First-principles data

| crystal | case | theory | remark | O K-edge absorption threshold (taken at a cross-section of 0.25 Mb) [eV] | center of gravity of the O K-edge absorption from 528 to 548 eV [eV] | O K-edge XANES peak energy (peak 1 of 2) [eV] | O K-edge photoabsorption peak location (no. 2 of 2) [eV] |
|---|---|---|---|---|---|---|---|
| a-InGaZnO (In:Ga:Zn = 10:1:1) | O atom (neighbours In at 2.10 Å (which has 6 O), In at 2.19 Å (6 O), In at 2.26 Å (6 O), In at 2.37 Å (6 O)), pristine structure from quench run 1, 1 eV line broadening, absolute energy scale set by the measured peak of ZnO | r2SCAN with half a core hole | such values missed their lab check; a learned potential made the glass | 531.27 | 538.05 | 533.6 | 538.1 |